First-principles data

According to optB88-vdW//rev-vdW-DF2, the reaction Al(CH3)3Cl* → Al(CH3)2Cl* + CH3* on Cu(111) (remark: this method puts whole depositions too far uphill) has a surface reaction energy ΔE, each adsorbate in its own cell of -0.24 eV.
According to r²SCAN+rVV10, the reaction O-H* + AlCl3 → O-AlCl2* + HCl (first ligand exchange) on hydroxylated monoclinic HfO2(-111), with 2.3 terminal OH and 2.3 bridging OH per nm² (simulation cell of area 1.31 nm²) (remark: not checked against measurements) has a reaction energy at the best site found, after byproduct desorption and relative to the separated reactants of -2.20 eV.
According to RPBE//rev-vdW-DF2, the MoO(CH3)Cl2* fragmentation step giving MoOCl2* + CH3* on an Mo(110) slab (remark: this method puts whole depositions too far uphill; a bond is so stretched that an adsorbate may be little more than its pieces) has a surface reaction energy ΔE, each adsorbate in its own cell of -0.31 eV.
At the optB88-vdW//rev-vdW-DF2 level, the loss of one Cl atom from adsorbed BCl2 to the Ru(0001) surface, leaving BCl* and Cl*, at a boron precoverage of 23.6 atoms per nm² (A = 1.02 nm²) (remark: not checked against measurements; the surface itself rearranges; the layer has a lower arrangement that the search missed; the search may have missed a lower arrangement of the layer) shows a surface reaction energy ΔE, each adsorbate in its own cell of -0.69 eV.
According to r²SCAN+rVV10, the reaction O-[C4H12NSi]* + HfCp(NMe2)3 → O-Hf(C5H5)(NMe2)2* + [C4H12NSi]NMe2 (HfCp(NMe2)3 = (cyclopentadienyl)tris(dimethylamido)hafnium) at a full inhibitor layer of bis(dimethylamino)dimethylsilane (bound by SiMe2(NMe2)2 + H* → SiC4H12N* + C2H7N; 2.1 per nm²) on amorphous SiO2 with 4.1 OH/nm² (supercell area of 1.45 nm²) (remark: not checked against measurements; one patch of a glass that a learned potential made; the slab has a lower form) has a reaction energy before product desorption, relative to the separated reactants of 0.60 eV and a net reaction energy with reactants and products at infinite separation of -0.39 eV.
According to r²SCAN+rVV10//rev-vdW-DF2, the reaction Ta(CH3CH(CH2)CH3)Br4* → TaBr4* + CH3CH(CH2)CH3* on Al-terminated Al3Ta(110) (remark: this method puts whole depositions too far uphill) has a surface reaction energy ΔE, each adsorbate in its own cell of -0.92 eV.
According to ωB97M-V//r²SCAN+rVV10, the reaction N-H* + MoO2Cl2 → N-MoO2Cl* + HCl at a full inhibitor layer of benzenethiol (bound by PhSH + NH2* → C6H5S* + NH3; 3.4 per nm²), less one molecule per cell, on amorphous Si3N4 with 4.3 NH2 and 4.3 NH per nm² (1.16 nm² cell) (remark: not checked against measurements; its edge-sharing tetrahedra may be unusually reactive; one patch of a glass that a learned potential made; other bonds change too; the slab has a lower form) has a reaction energy before product desorption, relative to the separated reactants of -0.58 eV and a net reaction energy with reactants and products at infinite separation of 0.09 eV.
At the optB88-vdW//rev-vdW-DF2 level, *AlH2F → *AlH2 + *F over W(110) (remark: this method puts whole depositions too far uphill) shows a surface reaction energy ΔE, each adsorbate in its own cell of 0.97 eV.
According to r²SCAN+rVV10, the reaction [C5H7O2]* + MoOCl4 → Cl* + [C5H7O2]MoOCl3* at a full inhibitor layer of acetylacetone (enol) (bound by Hacac → C5H7O2* + ½ H2; 3.4 per nm²) on clean TiN(100) (supercell area of 1.78 nm²) (remark: not checked against measurements; in the adsorbed product the ligand only bridges to the surface) has a reaction energy before product desorption, relative to the separated reactants of -0.62 eV.
At the rev-vdW-DF2 level, the Ir(CH2CCH2)(CO)3* fragmentation step giving Ir(CO)3* + CH2CCH2* on an Ir(211) slab (remark: this method puts whole depositions too far uphill) shows a surface reaction energy ΔE, each adsorbate in its own cell of -1.22 eV.
According to r²SCAN+rVV10//rev-vdW-DF2, *CH3CH2CH → *CH3CH2C + *H over Rh(111) (remark: not checked against measurements; the slab's lower magnetic state isn't used) has a surface reaction energy ΔE, each adsorbate in its own cell of -0.83 eV.